Calculated properties

## BPSG dielectric containing three boron and two phosphorus atoms per 14 silicon atoms (represented by Si$_{28}$B$_6$P$_4$O$_{75}$), one Ar atom, at one cell's bottleneck, in a ring of 7 Si, 1 B and 8 O atoms, centred 1.64 Å from the nearest atom of the undisturbed glass, closest contact Ar to B 2.52 Å, at the transition state
r2SCAN+rVV10 results
remark: the glass is a bond-switching model
harmonic wavenumber ν̃ of the highest-frequency guest mode in a rigid glass matrix: 260 1/cm
2nd highest harmonic frequency of the guest (host atoms fixed): 120 1/cm

## gaseous SbEt2, name: diethylantimony
ωB97X-D3(BJ) results
energy of zero-point vibrations: 3.561 eV

## amorphous In-Ga-Zn oxide (In:Ga:Zn = 5:1:6), O atom (bonded to 1 In, 1 Ga and 1 Zn; to 2 In, 1 Ga and 1 Zn without the defect; 2.68 Å from the defect) at an O vacancy (charge +2; the missing O was bonded to 2 In and 1 Ga; nearest metals In at 2.2 Å, Ga at 2.5 Å, Zn at 3.2 Å, Zn at 3.3 Å and In at 3.3 Å)
LAK on r2SCAN geometries results
remark: such values missed their lab check; a learned potential made the glass; includes a lasting rearrangement of the glass
¹⁷O quadrupolar coupling constant C_Q: 4.20 MHz

## elementary step SiCl$_3$I* → SiCl$_3$* + I* on Si-terminated MoSi$_2$(10$\bar{1}$1) (hexagonal phase)
harmonic transition-state theory on RPBE//rev-vdW-DF2 results
log₁₀ of the surface reaction probability per collision from the gas phase at 300 °C: -11.9

## reaction AlH(acac)* → Al(acac)* + H* on Ir(111), acac: acetylacetonate
optB88-vdW//rev-vdW-DF2 results
remark: the same calculation in rev-vdW-DF2 missed its lab check; a stray imaginary mode, so a lower structure may lie near; no saddle was found on the path
activation energy along the proposed path, from the adsorbed reactant: 0.21 eV

## a-InGaZnO (In:Ga:Zn = 4:2:3), In atom (with a share of the trapped electrons; neighbours O at 2.08, 2.19, 2.20 and 2.34 Å; nearest metal In at 2.81 Å; 2.25 Å from the defect) at an O vacancy (charge 0; the missing O was bonded to 4 In; nearest metals In at 2.2 Å, In at 2.2 Å, In at 2.4 Å, In at 2.4 Å and In at 3.1 Å)
r2SCAN results
remark: not checked against measurements; a learned potential made the glass; with the core hole its sign may differ
In 1s BE shift (initial state only) vs. mean In BE of the defect-free film: 0.65 eV
initial-state ΔBE(In 1s) vs. the same atom without the defect: 0.42 eV

## reaction Ti(OH)$_4$(g) + e⁻ → Ti(OH)$_3$⁺(g) + OH(g) + 2e⁻
CCSD(T)//ωB97X-D3(BJ) results
remark: not checked against measurements
thermochemical onset at 0 K: 11.95 eV

## elementary step *CH$_3$ → *CH$_2$ + *H on the Si/Ti-terminated (131) facet of TiSi$_2$ (C54 structure, a < b < c)
rev-vdW-DF2 results
remark: this method missed its lab check
energy barrier for the surface reaction from the adsorbed initial state: 0.80 eV

## amorphous In-Ga-Zn oxide (In:Ga:Zn = 2:3:1), H atom (neighbours Zn at 1.85 Å (which has 5 O), Zn at 1.86 Å (4 O); nearest O at 2.57 and 2.58 Å) with the most spin in its sphere at interstitial H (charge 0; as H on metal; nearest metals Zn at 1.9 Å, Zn at 1.9 Å, In at 2.8 Å, In at 3.0 Å and Ga at 3.2 Å)
HSE06 on r2SCAN geometries results
remark: a learned potential made the glass; this form is never the stable one in HSE06
Fermi contact term of the ¹H hyperfine interaction: 899 MHz
principal hyperfine parameter A$_{ii}$ of ¹H (smallest in magnitude): 897 MHz
¹H A-tensor principal value (middle by absolute value): 898 MHz
¹H hyperfine coupling tensor principal component (largest in magnitude): 903 MHz

## Σ29 (730)[001] symmetric tilt grain boundary in bcc Mo
r2SCAN results
largest cavity radius, center to nearest nucleus: 2.15 Å

## IrO$_2$Cl⁻ + Cl dissociation channel of electron attachment to an isolated IrO$_2$Cl$_2$ molecule
CCSD(T)//ωB97X-D3(BJ) results
remark: not checked against measurements; some of this molecule's thresholds have a large triples correction
thermochemical onset at 0 K: -1.40 eV

## amorphous Ta2O5 between TiN(001) electrodes with 5.2 more O per nm², O atom (bonded to 1 Ti at 1.83 Å and 1 Ta at 1.86 Å with an angle of 121°; 1.8 Å into the amorphous Ta2O5 from the electrode's outer plane) in a stack
LAK ΔSCF on r2SCAN geometries results
remark: atoms' shifts narrowly missed their lab check; one small model of the interface; the shift's zero is unsure by a few tenths of an eV
O 1s core-electron binding energy shift (ΔCEBE), zeroed at the mean for amorphous Ta$_2$O$_5$ lying 3 to 5.5 Å from the metal: -0.67 eV

## gas-phase dissociative ionization e⁻ + Hf(SiMe3)(OMe)3 → Hf(SiMe3)(OMe)2⁺ + OCH3 + 2 e⁻
r2SCAN-D4//ωB97X-D3(BJ) results
remark: not checked against measurements
thermochemical onset at 0 K: 10.90 eV

## beta-Ga2O3 (C2/m), interstitial N, charge +3
r2SCAN results
remark: such values missed their lab check; metastable, as the same atoms form a lower defect
initial-state O 1s core-level binding energy shift relative to the pristine crystal, averaged over 2 atoms at 1.4 Å from the defect center (lower value of 2 inequivalent site types at that distance): 3.17 eV
initial-state chemical shift of the oxygen 1s binding energy, referenced to the perfect lattice, for the atom with the higher value of 2 distinct kinds lying 1.4 Å from the centre of the defect: 3.64 eV
initial-state O 1s BE shift vs. pristine bulk (one atom, 2.6 Å from defect center): 1.06 eV
ΔE$_B$(O 1s) relative to the perfect crystal (initial state, mean of 2 atoms 2.7 Å from the defect centre): 1.06 eV
initial-state O 1s BE shift vs. pristine bulk (one atom, 3.0 Å from defect center): 1.18 eV
ΔE$_B$(O 1s) relative to the perfect crystal (initial state, mean of 2 atoms 3.4 Å from the defect centre): 0.90 eV

## single In adatom on suspended graphene with a tetravacancy made by removing one C atom and its three neighbours, each of its 6 edge atoms terminated by one H
RPBE on r2SCAN+rVV10 geometries results
remark: the same calculation in r2SCAN+rVV10 missed its lab check
adsorption energy at the most stable site, relative to the isolated atom (positive = bound): 1.10 eV
E$_{TS}$ (through-sheet penetration, free atom = 0): 1.15 eV
lowest-energy-site energy with respect to an adatom on the pristine monolayer: -0.73 eV
energy relative to an adatom on the pristine sheet at the transition state for passing through: 1.52 eV

## F interstitial in amorphous In-Zn-O (In:Zn = 1:3), fluoride site in the -1 state, F–cation distances 2.05 Å (Zn), 2.05 Å (Zn), 2.19 Å (In), E$_F$ at the CB edge, w.r.t. ½F$_2$
HISS results
remark: a learned potential made the glass; not checked against measurements; one site in one model
formation energy in charge state -1: -3.25 eV

## gas-phase reaction Ti(OH)3 → Ti(OH)2 + OH
a collision-limit estimate on CCSD(T)//PBE0-D3(BJ) results
remark: not checked against measurements
log10(k∞,max/s⁻¹) at 200 °C: -38.6
log10(k∞,max/s⁻¹) at 300 °C: -29.0
log10(k∞,max/s⁻¹) at 400 °C: -22.2

## barium-doped HfO$_2$ in the polar Pca2_1 phase, Ba on 3.12% of cation sites with compensating V_O on 1.56% of O sites, (001) thin film, in-plane biaxial strain -2%, one Hf$_{31}$BaO$_{63}$ quasirandom supercell, homogeneous ferroelectric switching along the Pbcm path in which O²⁻ penetrates the cation planes
r2SCAN+rVV10 results
mean distance moved by the anions relative to the cations: 0.653 Å
effective charge of an anion over its travel: -2.00 e

## clean tungsten (110) surface, reaction [C6H13S]* + HfCl4 → Cl* + [C6H13S]HfCl3 at a full inhibitor layer of hexanethiol (bound by HexSH → C6H13S* + ½ H2; 6.1 per nm²), in-plane cell area 1.48 nm², pressure of the gas 10 Pa
transition-state theory on rev-vdW-DF2//r2SCAN+rVV10 results
remark: not checked against measurements; a higher saddle may lie on the way; an unconfirmed saddle; with estimated vibrations
log10 of the net rate per site in s⁻¹ at 150 °C, for this reaction in the absence of competing ones: -29.2
log10 of the net rate per site in s⁻¹ at 250 °C, for this reaction in the absence of competing ones: -23.8
log10 of the net rate per site in s⁻¹ at 350 °C, for this reaction in the absence of competing ones: -20.1

## gaseous CaF2⁺, doublet, cation of: calcium difluoride
ωB97X-D3(BJ) results
central atom–ligand distance d(Ca–F): 2.068 Å
F–Ca–F angle: 57 degrees

## hydrogenated amorphous silicon, with 10% H (modelled as H12Si108), reaction Si-H + H2 → Si-H + H2 of one molecule with one Si-H bond, at one 1.5 Å bond picked as typical, with the attacked Si bonded to H at 1.50, Si at 2.38, Si at 2.39 and Si at 2.41 Å, and the leaving H to 1 Si, at the transition state
r2SCAN+rVV10 results
remark: a learned potential made the glass; other bonds change too
imaginary frequency (rest of the glass fixed): 1278 1/cm
leaving-group distance d(Si–H_lg) at the attacked Si: 1.74 Å
Si–H distance (attacked atom to the molecule's attacking atom): 1.74 Å
distance between the molecule's attacking and transferred hydrogen atoms: 1.22 Å
separation between the leaving and transferred hydrogen atoms: 0.94 Å

## adsorbate-free ($\bar{1}$11) face of monoclinic-phase HfO$_2$, gain peak (mostly the rock of CH3 bonded to N; the 2nd highest in wavenumber of 3 such) in the infrared difference spectrum (after less before, reacting groups only, field normal to the surface, 20 cm-1 line width) of the step SiMe3(NMe2) → SiMe3* + NMe2*, slab model with a cell area of 1.3 nm²
r2SCAN+rVV10 results
remark: not checked against measurements; the product may have lower forms
increase in I$_{IR}$ per cell, reported as one line of the same peak amplitude: 3.3 km/mol

## zinc blende AlN doped with 16.7% La on the cation sites, fully relaxed Al$_{40}$La$_8$N$_{48}$ supercell, one special quasi-random structure
r2SCAN results
remark: not checked against measurements
total energy difference with respect to the wurtzite phase: 143.9 meV per formula unit

## acetic acid adsorbed on Si(100)-(2×1), with one F on each dimer atom, coverage 0.85 per nm², reacted: 1 of its O on 1 Si, 1 of its C on 1 Si, inserted into a surface bond, and in the surface 1 Si-Si bond opened
r2SCAN+rVV10 results
remark: not checked against measurements; other products may be lower
energy of reactive adsorption from the gas phase, negative for exothermic adsorption: -1.45 eV